When substitutional As (site 2 of 2) in R8 germanium (1 in 32) is calculated with GGA-PBEsol, the substitution energy is 0.21 eV.
When Sn substituting for In (site 3 of 3) in InAlN2 [P3m1] (1 in 9) is calculated with MACE-MPA-0+D3(BJ) (machine-learned potential), the substitution energy is -0.10 eV.
We ran rVV10 on C incorporated on the N sublattice in silver nitrite [Imm2] (1 in 8) and found that its substitution energy is -1.31 eV.
We ran PET-OMat-S (machine-learned potential) on N incorporated on the C sublattice in NbWAlC [P6̄m2] (1 in 8) and found that its substitution energy is -0.16 eV.
When Sb incorporated on the Si sublattice (site 3 of 5) in ordered Ge₀.₃₇₅Si₀.₆₂₅ [P3m1] (1 in 20) is calculated with LDA, the substitution energy is 0.88 eV.
We ran GGA-PBE on Mg incorporated on the Al sublattice in AlBN₂ [P3m1] (1 in 9) and found that its substitution energy is 3.47 eV.
When Pb substituting for Ga (site 2 of 2) in InGaSe2 [P3m1] (1 in 8) is calculated with PET-OMat-S+D3(BJ) (machine-learned potential), the substitution energy is 1.14 eV.
When Zn incorporated on the Co sublattice in Li₂MnCoP₂ [P4̄m2] (1 in 8) is calculated with optB88-vdW, the substitution energy is 1.32 eV.
When Ge substituting for P in NaSnP [Cmc21] (under +1% of biaxial strain in the (10-10) plane (on the ordered crystal's own axes), 1 in 8) is calculated with GGA-PBEsol (remark: doubtful: it includes the strain energy of another functional's geometry), the substitution energy is 1.14 eV.
We ran PBE+D3(BJ) on Te incorporated on the S sublattice (next to 3 Cd and 1 Hg) in ordered Hg₀.₅Cd₀.₅S [P6₃mc] (1 in 16) (remark: doubtful: it includes the strain energy of another functional's geometry) and found that its substitution energy is 0.84 eV.
When Sc substituting for Sn in Ba2SnTiO6 [Fm-3m] (1 in 4) is calculated with GGA-PBEsol, the substitution energy is -3.13 eV.
When P incorporated on the C sublattice (site 1 of 2) in Si₄C₃Ge [I4̄2m] (1 in 12) is calculated with rSCAN (remark: doubtful: it includes the strain energy of another functional's geometry), the substitution energy is 0.05 eV.